## (1 0 0) intermetallic BaGa3Al surface (I4mm), thickness t = 11.4 Å
WC results
calculated band-gap energy: 0.0 eV